First-principles data

With HSE06+D3, we obtain for monoclinic Hf3ZrS8 (P2/m) a density of 5.237 g/cm³ and a mean distance to the nearest neighbour of 2.535 Å.